{"compound": "aluminum nitride AlN", "system": "migration of the platinum interstitial, charge state 0", "method": "DFT-r2SCAN", "migration barrier (within the (0 0 1) plane) [eV]": 1.27, "upper bound on the migration barrier (in all three dimensions) [eV]": 2.03}
{"compound": "indium gallium antimonide InGa2Sb3", "space_group": "Cc", "system": "(0 2 1)-oriented surface, top layer In, then Sb and, on the other side, top layer Sb, then Ga", "method": "r²SCAN+rVV10", "mean surface energy [J/m²]": 0.71, "mean tensile surface stress averaged over directions [N/m]": 0.4}
{"compound": "strontium gallium oxide Sr5Ga6O14", "space_group": "P2_1/c", "system": "Ga(i)", "method": "r²SCAN with HSE06 band edges", "remark": "further charges may be stable", "zero phonon line (electron capture at charge +2) [eV]": 2.55, "relaxation energy (electron capture at charge +2) [eV]": 1.68, "mean phonon energy (electron capture at charge +2) [meV]": 36, "lower bound on the Huang Rhys factor (electron capture at charge +2)": 47.0, "classical barrier to nonradiative capture (electron capture at charge +2) [eV]": 0.11, "emission peak if radiative (electron capture at charge +2) [eV]": 0.86}
{"compound": "cobalt phosphide CoP2", "space_group": "P2_1/c", "system": "(1 0 0)-oriented surface, top layer P, then Co", "method": "DFT-r2SCAN", "outer atoms move out from slab middle (P) [Å]": -0.23}